{"compound": "bare (001)-oriented monoclinic HfO2 surface", "system": "ordered monolayer of the phosphonic acid C6H2F5O3P (R-PO(OH)2 → RPO3H* + H*, R = pentafluorophenyl, H* on a surface anion), 2-molecule cell, 2.53 molecules/nm²", "method": "rev-vdW-DF2", "remark": "not checked against measurements; the surface may rebuild to a lower form; protons moved, so the layer isn't quite the equation's product; includes a rearrangement of the surface", "reaction energy per molecule (from the uncoated surface and the gas, negative if favourable) [eV]": -4.15, "reaction energy per area (from the uncoated surface and the gas, negative if favourable) [eV/nm²]": -10.5}
{"compound": "bare (001)-oriented monoclinic ZrO2 surface", "system": "ordered monolayer of the amine C10H6F17N (R-NH2 → RNH2*, R = 1H,1H,2H,2H-perfluorodecyl), 2-molecule cell, 2.48 molecules/nm²", "method": "BEEF-vdW on rev-vdW-DF2 geometries", "remark": "not checked against measurements; the surface may rebuild to a lower form; includes a rearrangement of the surface", "reaction energy per molecule (from the uncoated surface and the gas, negative if favourable) [eV]": -1.91}
{"compound": "bare α-Al2O3(0001) slab", "system": "ordered monolayer of the carboxylic acid C5H10O2 (R-COOH → RCOO* + H*, R = butyl, H* on a surface anion), 2-molecule cell, 3.41 molecules/nm²", "method": "BEEF-vdW on rev-vdW-DF2 geometries", "remark": "not checked against measurements", "reaction energy per molecule (from the uncoated surface and the gas, negative if favourable) [eV]": -2.45}
{"compound": "pristine (110) face of RuAl", "system": "ordered monolayer of the carboxylic acid C8H8O2 (R-COOH → RCOO* + ½ H2, R = benzyl), 2-molecule cell, 3.99 molecules/nm²", "method": "optB88-vdW on rev-vdW-DF2 geometries", "remark": "not checked against measurements; r2SCAN+rVV10's magnetism here may be an artefact", "reaction energy per molecule (from the uncoated surface and the gas, negative if favourable) [eV]": -2.09}
{"compound": "(100) face of bare copper", "system": "ordered monolayer of the phosphonic acid C11H26NO3P (R-PO(OH)2 → RPO3H* + ½ H2, R = 11-aminoundecyl), 2-molecule cell, 5.26 molecules/nm²", "method": "r2SCAN+rVV10 on rev-vdW-DF2 geometries", "remark": "not checked against measurements; a proton has passed between the heads, so the equation gives their average form", "reaction energy per molecule (from the uncoated surface and the gas, negative if favourable) [eV]": -3.00}
{"compound": "(111) face of bare rhodium", "system": "ordered monolayer of the amine C6H7N (R-NH2 → RNH2*, R = phenyl), 1-molecule cell, 3.22 molecules/nm²", "method": "r2SCAN+rVV10 on rev-vdW-DF2 geometries", "remark": "not checked against measurements", "reaction energy per molecule (from the uncoated surface and the gas, negative if favourable) [eV]": -1.50, "work function of the uncoated surface [eV]": 5.25}
{"compound": "pristine (10-10) face of AlN", "system": "ordered monolayer of the phosphonic acid C11H23O3P (R-PO(OH)2 → RPO3H* + H*, R = undec-10-enyl, H* on a surface anion), 2-molecule cell, 4.32 molecules/nm²", "method": "BEEF-vdW on rev-vdW-DF2 geometries", "remark": "not checked against measurements; protons moved, so the layer isn't quite the equation's product; the molecules pull a cation off the surface, and may etch it", "reaction energy per molecule (from the uncoated surface and the gas, negative if favourable) [eV]": -5.93}
{"compound": "(110) face of bare niobium", "system": "ordered monolayer of the thiol C6H6S (R-SH → RS* + ½ H2, R = phenyl), 2-molecule cell, 4.34 molecules/nm²", "method": "BEEF-vdW on rev-vdW-DF2 geometries", "remark": "not checked against measurements", "reaction energy per molecule (from the uncoated surface and the gas, negative if favourable) [eV]": -2.69, "work function of the uncoated surface [eV]": 4.68}